Calculated properties

Calculations on ordered Cs0.5Rb0.5CdSb0.5As0.5 (Imm2) with PBEsol+D3(BJ) yield a density of states within about 0.4 eV of the Fermi level of 0.118 states/eV per atom.
Calculations on the point defect Al_Zn in Zr3Pt2PdZn3 (P31m) (1 in 9) with DFT-PBEsol yield a density of states within about 0.4 eV of the Fermi level of 0.614 states/eV per atom.
With HISS, we obtain for NiPdIr4Si4 (C2/m) a density of states within about 0.4 eV of the Fermi level of 0.277 states/eV per atom.
With DFT-PBEsol, we obtain for Ir2Zn2Ga (P4/mbm) a density of states within about 0.4 eV of the Fermi level of 0.291 states/eV per atom.
Calculations on the point defect Si_As in Sc3AsS2 (P-3m1) (1 in 4) with DFT-PBEsol yield a density of states within about 0.4 eV of the Fermi level of 0.399 states/eV per atom.
Calculations on PdNi2Ge2Si (P4mm) with DFT-PBEsol yield a density of states within about 0.4 eV of the Fermi level of 0.453 states/eV per atom.
With DFT (LDA), we obtain for the point defect v_Sn^{×} (next to 2 Ca, 2 Mg and 8 Sn) in CaMgSn6 (P4/mmm) (32-atom cell) a density of states within about 0.4 eV of the Fermi level of 0.480 states/eV per atom.
With vdW-DF-C09, we obtain for the point defect Fe_i^{×} in ordered LaFeGe0.5Si0.5 (P4mm) (24-atom cell) a density of states within about 0.4 eV of the Fermi level of 0.913 states/eV per atom.
With hybrid DFT (HSE06), we obtain for vanadium substituting for zirconium in Zr2PdAl3 (R-3m) (1 in 8) a density of states within about 0.4 eV of the Fermi level of 0.470 states/eV per atom, a spin polarisation near the Fermi level of -6.06 %, a net spin moment of the cell of 3.589 μB and a largest spin moment on one atom of 2.804 μB.
Calculations on the point defect Hf_Ti (site 2 of 4) in Ti4CrCN4 (R3m) (1 in 16) with DFT-PBEsol yield a density of states within about 0.4 eV of the Fermi level of 0.391 states/eV per atom, a spin polarisation near the Fermi level of 4.71 %, a net spin moment of the cell of 8.571 μB and a largest spin moment on one atom of 2.005 μB.
Calculations on Cr2NiB2 (P4/mbm) with MN15-L yield a density of states within about 0.4 eV of the Fermi level of 0.670 states/eV per atom.
Calculations on SrCa2Cu3O6 (C2/m) with HSE12s+SOC yield a density of states within about 0.4 eV of the Fermi level of 0.147 states/eV per atom and an energy of mixing from SrCuO2 and CaCuO2 in the P4/mmm structure of 9.034 meV/atom.
Calculations on Ni substituting for Pt in A15 Nb3Pt (Pm-3n) (12.5% Ni) with HSE03 (remark: doubtful: the average over energy may be far from the value at the Fermi level itself, and can even change the other way) yield a density of states within about 0.4 eV of the Fermi level of 0.913 states/eV per atom.
With DFT (r2SCAN), we obtain for HfZr12Zn3 (P4/mmm) a density of states within about 0.4 eV of the Fermi level of 0.975 states/eV per atom.
Calculations on the point defect v_Cu^{×} in RhCu (P4/nmm) (32-atom cell) with DFT (r2SCAN) yield a density of states within about 0.4 eV of the Fermi level of 0.978 states/eV per atom.
With rev-vdW-DF2, we obtain for a neutral Sn-on-Au antisite in SrAu2ZnSn (I-4m2) (25-atom cell) a density of states within about 0.4 eV of the Fermi level of 0.424 states/eV per atom.